Simulation summary

- the reaction Al(acac)(CH3)2* → Al(CH3)2* + acac* on Al-terminated Ni2Al3(10-11), acac: acetylacetonate: RPBE//rev-vdW-DF2 (remark: this method puts whole depositions too far uphill) ΔE_rxn (species adsorbed separately) 0.41 eV
- 4H-SiC (space group P63mc), F on C's site next to Si on C's site, 4H polytype, charge 0, spin 1/2, on the quasi-cubic site of C and the quasi-cubic site of C, about C1 symmetry, nucleus: C with 4 Si at 1.86 to 1.89 Å, 4.98 Å from the atom with the most spin: HSE06 isotropic HFCC for ¹³C 25.1 MHz, dipolar ¹³C hyperfine coupling constant T (A∥ = a_iso + 2T) 1.94 MHz, Voronoi spin population of the atom 0.021 electrons, Ns↑ − Ns↓ in the atom's PAW sphere 0.004 electrons, p contribution to the site's PAW-sphere spin magnetisation 0.010 electrons
- an O vacancy in amorphous In-Ga-Sn-Zn oxide (In:Ga:Sn:Zn = 2:1:1:2): DD-PBE0 (remark: a learned potential made the glass; not checked against measurements; some of its traps are shallow in r2SCAN, and may ionise in a larger cell) standard deviation of the ε(+2/0) transition level across defect sites 0.36 eV, σ of ε(+2/0) over sites, after any downhill hop at each charge 0.30 eV, standard deviation over sites of the +2/0 transition level, both charges at one site 0.40 eV
- amorphous In-Zn oxide (In:Zn = 2:1), Zn atom (bonded to 4 O at 1.95 to 2.16 Å), defect-free, quenched sample 8: LAK on r2SCAN geometries (remark: such values missed their lab check; a learned potential made the glass) zinc-67 quadrupolar coupling C_Q -23.5 MHz
- W(100) with C at the transition state for inward diffusion, 1.2 C atoms/nm², between its most stable site on the surface and that up to 2.15 Å deep: rev-vdW-DF2 lower frequency of the two C modes orthogonal to the reaction coordinate in a rigid host 270 1/cm, C local vibrational mode (LVM) frequency, higher of two normal to the migration path, host frozen 796 1/cm
- alpha-cristobalite SiO₂ (101) surface carrying 4.9 × 10¹⁴ OCH₃/cm², band of the Si-O stretch of O bonded to C and Si (mixed with the O-C stretch of CH3 bonded to O; motion of the slab's own bonds; 8 modes per cell), 1.6 nm² cell: r2SCAN+rVV10 (remark: not checked against measurements; less sure, as it couples to atoms that were held) IR band intensity per simulation cell (electric field along the surface normal) 180 km/mol
- interstitial sulfur impurity just beneath the (100) face of palladium, 1.6 S atoms/nm², most stable site 2.15 to 4.3 Å deep: r2SCAN+rVV10 on rescaled rev-vdW-DF2 geometries (remark: the same calculation in rev-vdW-DF2 missed its lab check on pure metals) sulfur absorption energy from H₂S gas with release of H₂ gas (positive = endothermic) 0.03 eV, energy with respect to surface-adsorbed S 2.68 eV
- one F atom replacing one O atom in amorphous Ga-Zn oxide (Ga:Zn atomic ratio 1:1), at an O site originally bonded to Ga at 1.85 Å, Ga at 1.89 Å, Zn at 2.12 Å, Zn at 2.25 Å: HSE06 (relaxed in HSE06) (remark: a learned potential made the glass; not checked against measurements; one site in one model) (+/-) charge transition level below the CBM -0.20 eV
- hexagonal La2O3 (space group P-3m1), interstitial H next to interstitial H, charge 0, C2h symmetry, local vibrational mode: the 4th highest of 4, a hindered rotation of H2, far from harmonic: r2SCAN fraction of the mode's kinetic energy on one of the two H atoms of the defect 0.50, fractional contribution to the mode's kinetic energy from the defect's other hydrogen atom 0.48, inclination to the c axis of the motion of one atom of the defect's hydrogen pair 15 degrees
- amorphous multicomponent oxide with In, Ga and Zn cations in a mole ratio of 2:3:1, O atom (bonded to 1 In and 2 Ga at 1.90 to 2.16 Å), defect-free, quenched sample 6: r2SCAN with semicore states (remark: such values missed their lab check; a learned potential made the glass) ¹⁷O QCC (C_Q) 3.78 MHz
- C at the coincidence-site interface formed by Ru(0001) and low (α) quartz SiO₂(0001) with O termination, one solute atom per 0.82 nm², matched at 13:4 surface cells, rotated by 13.9°, SiO2 strained by -0.9% and -0.9%: r2SCAN (remark: not checked against measurements; an idealized interface, with no sites tried inside the SiO2) solute trapping energy at the most stable trap site relative to an interstitial site in bulk Ru, negative if trapped -1.44 eV
- baddeleyite (ZrO₂), niobium-strontium pair (NbZr–SrZr), charge -2, spin 1/2, about C1 symmetry, nucleus: O with 3 Zr at 2.07 to 2.34 Å and 1 Nb at 2.29 Å, 2.29 Å from the atom with the most spin: r2SCAN on HSE06 geometries (remark: in a test radical the isotropic part was over 25% off the all-electron value) ¹⁷O Fermi contact term -3.34 MHz, ¹⁷O anisotropic hfi parameter (A∥ − a)/2 -2.86 MHz